formula; space group; system; method; remark; result
Ca-Si co-doped wurtzite AlN with 12.5% Ca and 12.5% Si on the cation sites; -; no applied stress, one SQS realization with cell contents Al36Ca6Si6N48, uniformly poled (one domain); r2SCAN+rVV10; not checked against measurements; "33 component of the piezoelectric stress tensor e 1.42 C m⁻²; 31 component of the piezoelectric stress tensor e -0.53 C m⁻²; 15 component of the piezoelectric stress tensor e -0.37 C m⁻²; effective e31 of a clamped film -1.01 C m⁻²"
vacancy on an inner site of N in free-standing monolayer WSi2N4; -; -; dielectric-dependent range-separated hybrid r2SCAN; "a charge is only barely stable; such values missed their lab check"; "(−1/−2) double acceptor level above the valence band 3.25 eV; (−1/−2) double acceptor level below the conduction band 0.01 eV; ε(-1/-2) vs. vacuum -2.54 eV"
alpha-quartz silica; P3221, no. 154; (V(O)–Zr(Si)) defect complex, charge +1, spin 1/2, about C1 symmetry, nucleus: O with 2 Si at 1.61 Å, 3.77 Å from the atom with the most spin; HSE06; this charge is never the stable one; "¹⁷O HFC principal value Aii (lowest in magnitude) -1.68 MHz; intermediate-magnitude principal value of the ¹⁷O hyperfine tensor -1.70 MHz; oxygen-17 hyperfine interaction tensor eigenvalue farthest from zero -3.27 MHz; core contribution to the ¹⁷O Fermi contact term 0.24 MHz"
rearrangement of surface-bound C6 from its cyclic to its open-chain isomer on the Mo (321) facet; -; chain-C6: a chain of bare carbon atoms, ring-C6: a ring of bare carbon atoms; optB88-vdW//rev-vdW-DF2; not checked against measurements; surface reaction energy ΔE, each adsorbate in its own cell -1.59 eV